Calculated properties

Q: What does rev-vdW-DF2 give for Al(iPr-amd)Cl2 adsorbed on Al-terminated Ni2Al3(10-11) (iPr-amd: N,N'-diisopropylacetamidinate) (remark: some starts fell apart, so it may be short-lived)?
A: The d_max(Al-Cl) within the adsorbate is 2.16 Å.